Calculated properties

CrWHfN$_3$ in P3m1, trigonal; r²SCAN (remark: not the ground state; doubtful: it includes the strain energy of another functional's geometry); formation energy per atom: -0.85 eV/atom